GGA-PBE gives SrCsI₃ (Cmcm) a volumetric mass density of 3.98 g cm⁻³, a formation energy ΔEcp relative to the most competing phases of -15 meV atom⁻¹ and a cohesive energy Ec of 2.94 eV/atom. As measured, SrCsI3 (Cmcm) has a density of 4.25 g/cm³ (single crystal, Eu-doped).
r²SCAN gives Os₂Cs₂O₉ (R3̄m) a computed band gap of 1.81 eV.
HSE gives NbBi₂O₅Cl (P4mm) a computed band gap of 2.94 eV.
r²SCAN predicts that Ni₂ZrHf (Pmma) has a volume of 16.3 Å^3/atom.
r²SCAN gives V₂TaB₆ (P6/mmm) a shear elastic modulus of 240.7 GPa and a modulus of elasticity of 570 GPa.
GGA-PBE gives ZrCr2H (C2/m) a volumetric mass density of 6.80 g cm⁻³, a formation energy ΔEcp relative to the most competing phases of 146 meV atom⁻¹, a cohesive energy Ec of 4.26 eV/atom and a density of states at the Fermi energy of 0.58 per eV per atom.
GGA-PBE gives MgCr2O7 (Pm) a volume of 29.6 Å^3/atom.
r2SCANh gives CuAgS (Pbcm) an enthalpy of formation of -0.22 eV/atom.